{"formula": "ScTi5Ru2Al4", "sg": "I4mm", "xc": "PBEsol", "volume [Å³/atom]": 15.5}